* Na2Li2CaP2 in #166: AK13 electron band mass 0.66 m_e
* RbGaGe in P63/mmc: SevenNet-0+D3(BJ) (machine-learned potential) heat of formation -0.2 eV per atom
* MoGeP in P4/nmm: PET-MAD-S 1.6 (machine-learned potential) G_Hill 84.66 GPa, Young's modulus (Voigt–Reuss–Hill average) 216.1 GPa, elastic stiffness constant C11 256.3 GPa, elastic stiffness constant C12 112.1 GPa, elastic stiffness constant C13 90.70 GPa, elastic stiffness constant C33 360.6 GPa
* Sr5N2S2 in #12: GGA-PBEsol electron band mass 0.28 m_e
* C15 TiCo2 in Fd-3m, +1% biaxial strain in the (110) plane: PET-MAD-S 1.6 (machine-learned potential) strain energy per atom 2.621 meV per atom, average in-plane normal stress (+ tensile, − compressive) 3.463 GPa
* NaZnSb (sodium zinc antimonide) in #194: GGA-PBEsol electron band mass 0.07 m_e
* FrCs4HBr4 in #87, +3% uniaxial strain along [100], other dimensions held: DD-r2SCANH+SOC theoretical Eg (direct) 5.802 eV
* AgCuZn2 in #59: optB86b-vdW theoretical band gap 0.0 eV
* CsRbLi2Zn2O4 in C222: rMS-RPBEl heat of formation -1.4 eV per atom
* AgLi4NBr2 in #166, on the lattice of NaLi4NBr2: HSE (remark: without LO-TO splitting) ω_max(Γ) 677 cm^-1
* In2Ga4N3Sb3 in #156: GGA-PBEsol B0 72 GPa
* ordered SrMg0.5Zn0.5 in #123, +2.25% shear strain between [100] and [001]: HSE lowest Γ-point phonon frequency excluding acoustic modes (imaginary reported as negative) 75.15 cm^-1
* Ga2AlAs3 in #119, -1% biaxial strain in the (001) plane: PET-OMAD-S (machine-learned potential) cell volume per atom 23 Å³ per atom
* Cu3InGa2Te6 in Cm: BEEF-vdW heat of formation -0.2 eV per atom
* Ag2Ga2STe3 in #5, at 1.5 GPa: WC cell volume per atom 27 Å³ per atom
* RbSnScF6 in P1: GGA-PBEsol lowest Γ-point phonon frequency excluding acoustic modes (imaginary reported as negative) 22.21 cm^-1, relative permittivity εr (electronic contribution, averaged over directions) 2.526, n_avg (long-wavelength limit, mean over directions) 1.589
* Rb2TeCl2Br4 in #87: GGA-PBEsol theoretical band gap 1.9 eV
* Au2CdSiSeTe3 in #8, on the lattice of Ag2CdSiSeTe3: GGA-PBEsol (remark: without LO-TO splitting) ω_max(Γ) 346 cm^-1
* Ta2NbSi2 in #127: PET-OMat-S (machine-learned potential) cell volume per atom 16 Å³ per atom
* Au in Fm-3m, -1.5% uniaxial strain along [001]: GGA-PBEsol (remark: doubtful: the k-mesh, or the interpolation on it, may be too coarse) strain energy per atom -0.509 meV per atom, uniaxial stress (tension positive) 0.019 GPa
* Ba3SSe2 in #71: GGA-PBEsol shear sound speed (polycrystalline) 2.201 km s⁻¹, Debye characteristic temperature from elastic data 225.0 K
* La2Pt4Zn3Ag in #21: GGA-PBEsol density of states within about 0.4 eV of the Fermi energy 0.432 states/eV per atom, G_Hill 23.50 GPa, Young's modulus (Voigt–Reuss–Hill average) 66.08 GPa, highest Γ-point phonon frequency of the simulation cell 200.4 cm^-1, alloy formation enthalpy from the I4/mmm parent compounds LaPt2Zn2 and LaPt2Ag2 2.584 meV per atom, Poisson's ratio (Hill) 0.406
* Li2GaAlO4 in #82: GGA-PBEsol B0 97 GPa
* YTiN2 in R-3m: MS-PBEl heat of formation -1.6 eV per atom
* Hf2Ta2CN3 in P3m1: HSE density of states within about 0.2 eV of the Fermi energy 0.311 states/eV per atom
* Ti3MoSi2 in #42, -1% uniaxial strain along [010]: MACE-MPA-0 (machine-learned potential) cell volume per atom 15 Å³ per atom
* Ni3In in #194, -1.6% uniaxial strain along [1-100]: GGA-PBEsol cell volume per atom 12 Å³ per atom
* BaScAs in #129: r²SCAN density of states within about 0.4 eV of the Fermi energy 0.892 states/eV per atom
* tungstenite (tungsten disulfide) in #194: DD-r2SCANH theoretical band gap 1.5 eV [experiment: band gap 1.4 eV (indirect, bulk)]
* TlCu3O2 in #3, at 20 GPa: r²SCAN lowest Γ-point phonon frequency excluding acoustic modes (imaginary reported as negative) 16.33 cm^-1
* CrAgSe4 in P2/m: MACE-MPA-0 (machine-learned potential) heat of formation -0.2 eV per atom
* FeMn2CoAl2 in I4/mmm: HSE density of states within about 0.4 eV of the Fermi energy 0.337 states/eV per atom, spin polarisation in the vicinity of the Fermi level -32.25 %, largest atomic spin magnetic moment 3.962 μB, alloy formation enthalpy from the P4/mmm parent compounds FeCo3Al2 and FeMn3Al2 75.13 meV per atom